compound; space group; functional; Drude plasma frequency [eV]
Ta6Zn7; R-3m; r2SCAN, from the optical spectrum; 2.46
orthorhombic Pa2Fe3Co; Pmna, no. 53; r2SCAN, from the optical spectrum; 2.17
Sr3LaTiNb3O12; R-3m; r2SCAN, from the optical spectrum; 4.11
cubic Sr2NiPdH6; Fm-3m, no. 225; r2SCAN, from the optical spectrum; 4.40
trigonal Ca9Pd; P-3m1, no. 164; r2SCAN, from the optical spectrum; 2.27
tetragonal BaLaPd2O4; P4/mmm, no. 123; r2SCAN, from the optical spectrum; 3.61
hexagonal SrMg3Ga2; P6/mmm, no. 191; r2SCAN, from the optical spectrum; 5.39
orthorhombic ScThS3; Cmcm, no. 63; r2SCAN, from the optical spectrum; 2.19